Computed values

We ran r2SCAN+rVV10 on tetragonal Sr4NiAu [#123] and found that its enthalpy of formation is -0.16 eV per atom.

When GaAlIn2PAs3 [Pmm2] is calculated with r2SCAN+D3(BJ) (remark: doubtful: it includes the strain energy of another functional's geometry), the enthalpy of formation is -0.43 eV per atom.